At the PBEsol level, the ordered In₀.₂₅Al₀.₇₅As (11-20) surface (space group P3m1) (8.2 Å film) shows a theoretical minimum direct band gap of 1.601 eV.